CaPtGa (P-6m2), (11-20) surface, 8.6 Å film by r²SCAN+SOC => E$_{vac}$ − E$_F$ 3.75 eV